First-principles data

hybrid DFT (HSE06) run on Mg(AlxRh1−x)2O4 (x = 0.25) (space group Fd-3m), chemically disordered alloy finished: calculated SOC-corrected band gap = 3.39 eV
DFT (r2SCAN) run on ScSe2(20-1) slab (space group C2/m), outermost layer Se, subsurface ScSe finished: Δz of surface Se (positive away from the slab center) = -0.07 Å